DFT results

| compound | space group | case | functional | V/N [Å³/atom] |
|---|---|---|---|---|
| Zn2Cd2S2SeTe | C2 | 1 + 1 superlattice | WC | 24.5 |
| GaInO2 | R-3m | - | PBEsol | 14.2 |